Formula; Space group; Method; Calculated band gap [eV]
tetragonal Rh3Sb; I4/mmm, no. 139; r2SCAN meta-GGA; 0.00
orthorhombic Na2P3; Fmmm, no. 69; HSE06 hybrid DFT; 0.64
monoclinic Cr2Te4O11; P2_1/c, no. 14; HSE06 hybrid DFT; 3.70
monoclinic C12H6Li2O4 (dilithium naphthalenedicarboxylate); P2_1/c, no. 14; HSE06 hybrid DFT; 3.26
triclinic KSbBrF3; P-1, no. 2; HSE06 hybrid DFT; 4.70
rhombohedral In4SnGeS8; R3m, no. 160; HSE06 hybrid DFT; 0.00
hexagonal YCo6Si6; P6/mmm, no. 191; r2SCAN meta-GGA; 0.00
triclinic CuZr5S10; P1, no. 1; r2SCAN meta-GGA; 0.00
orthorhombic Ca3Pd; Pnma, no. 62; r2SCAN meta-GGA; 0.00
orthorhombic K3Mn2Br3Cl4; Immm, no. 71; HSE06 hybrid DFT; 4.93
triclinic C14H20N6NiS4; P-1, no. 2; HSE06 hybrid DFT; 2.09
LiUZrS4; Imma; HSE06 hybrid DFT; 0.00
orthorhombic K2[B(OH)3](C2O4); Pnma, no. 62; HSE06 hybrid DFT; 5.31
monoclinic Fr2In2As2O; C2/m, no. 12; HSE06 hybrid DFT; 1.47
monoclinic Na2Al2TeS3; C2, no. 5; HSE06 hybrid DFT; 4.10
monoclinic Sc3MgN; C2/m, no. 12; r2SCAN meta-GGA; 0.00
C10H6F4I2N2S; P-1; HSE06 hybrid DFT; 3.16
trigonal KTlTeO3; P-3, no. 147; HSE06 hybrid DFT; 3.44
tetragonal Ra4PbS5; I4, no. 79; HSE06 hybrid DFT; 3.23
rhombohedral KAc2PaSe6; R3, no. 146; HSE06 hybrid DFT; 2.90
orthorhombic CdF2·H2O; Cmc2_1, no. 36; HSE06 hybrid DFT; 5.34
trigonal Cs3LiCd2F9; P-3m1, no. 164; HSE06 hybrid DFT; 0.00
tetragonal CaPd4Zn8; I4/mmm, no. 139; r2SCAN meta-GGA; 0.00
orthorhombic BaGa4O7; Pmn2_1, no. 31; HSE06 hybrid DFT; 4.58